Calculated properties

According to r2SCAN, In₃ZnAu₂Ca₂ [Cm] has a Zn-site V_zz of 2.27 ×10²¹ V/m², a η_Q(Zn) of 0.48, a magnitude of C_Q(Zn) of 6.69 MHz and a highest Zn NQR frequency of 1.93 MHz.